First-principles data

Within RPBE//r2SCAN+rVV10, the reaction OH(surface) + 1/2 F2(g) → F(surface) + 1/2 O2(g) + 1/2 H2(g) on hydroxylated monoclinic HfO2 (001) slab, 7.6 bridging OH per nm², 5.7 OH per nm² replaced by F (surface unit cell of 1.05 nm²) (remark: not checked against measurements) is found to have a cumulative average reaction energy up to this coverage, starting from zero of -0.84 eV.